Simulation summary

Crystal  Symmetry  Functional  D_calc [g/cm³]  Energy above the convex hull of competing phases [meV/atom]  E_coh per atom [eV per atom]  Density of states at the Fermi energy [per eV per atom]
AlTiS3  Cm  r2SCAN+rVV10  3.13  28  5.02  0.26